- Nb6C2ON3 in Cm: r2SCAN meta-GGA minimum first-shell distance around C 2.073 Å, longest C–neighbour distance in the first coordination sphere 2.198 Å